Calculated properties

ZrNBr on Sb2Te2Se by r²SCAN+rVV10 → interlayer binding energy 13.5 meV Å⁻², interlayer distance d 3.65 Å, interfacial dipole -0.0450 eV
YOI/SnS vdW heterojunction by r²SCAN+rVV10 → interlayer binding energy 13.2 meV Å⁻², interlayer distance d 3.66 Å, interfacial dipole -0.155 eV